Simulation summary

Within ωB97M-V//r2SCAN+rVV10, the reaction O-H* + MoOCl4 → O-MoOCl3* + HCl at a full inhibitor layer of ethanol (bound by EtOH + OH* → C2H5O* + H2O; 3.4 per nm²), less one molecule per cell, on amorphous SiO2 surface bearing 4.1 OH groups per nm² (A = 1.45 nm² per cell) (remark: not checked against measurements; an unconfirmed saddle; one patch of a glass that a learned potential made; the slab has a lower form) is found to have a transition-state energy (relative to the separated reactants) of -0.04 eV, an activation barrier (from the adsorbed state) of 1.02 eV and a shift of the transition-state energy by the inhibitor (inhibited less uninhibited surface, each at its best site) of 0.30 eV.